Calculated properties

crystal & space group & method & minimum vertical band gap from one-shot GW with spin-orbit coupling [eV] & calculated energy difference between the lowest direct and fundamental quasiparticle gaps (G₀W₀ including spin–orbit coupling) [eV] \\
\hline
PbS3 & Aea2 & G0W0 from r2SCAN (with r2SCAN's spin-orbit coupling added) & 1.82 & 0.29 \\
Zn$_{3}$Ta$_{2}$O$_{8}$ & No. 15 & G0W0 from r2SCAN (with r2SCAN's spin-orbit coupling added) & 5.90 & 0.03 \\
Ba$_{8}$As$_{5}$Cl & No. 82 & G0W0 from r2SCAN (with r2SCAN's spin-orbit coupling added) & 1.87 & 0.00 \\
LiPbI$_{3}$ & No. 11 & G0W0 from r2SCAN (with r2SCAN's spin-orbit coupling added) & 3.46 & 0.08 \\
HgCd$_{4}$Te$_{5}$ & No. 82 & G0W0 from r2SCAN (with r2SCAN's spin-orbit coupling added) & 1.12 & 0.00 \\
1T-SnSe2 & P-3m1 & G0W0 from r2SCAN (with r2SCAN's spin-orbit coupling added) & 1.62 & 0.55 \\
orthorhombic LaScO$_{3}$ & No. 62 & G0W0 from r2SCAN (with r2SCAN's spin-orbit coupling added) & 6.97 & 0.00 \\
Zn$_{2}$GeTe$_{4}$ & No. 82 & G0W0 from r2SCAN (with r2SCAN's spin-orbit coupling added) & 1.11 & 0.16 \\
Sc2Ge2O7 & Fd-3m & G0W0 from r2SCAN (with r2SCAN's spin-orbit coupling added) & 6.53 & 0.10 \\
lanarkite-type Pb$_{2}$MoO$_{5}$ & - & G0W0 from r2SCAN (with r2SCAN's spin-orbit coupling added) & 4.65 & 0.29 \\
MgHgO$_{2}$ & No. 166 & G0W0 from r2SCAN (with r2SCAN's spin-orbit coupling added) & 4.00 & 0.55 \\
K$_{2}$LiGaAs$_{2}$ & No. 72 & G0W0 from r2SCAN (with r2SCAN's spin-orbit coupling added) & 2.24 & 0.01 \\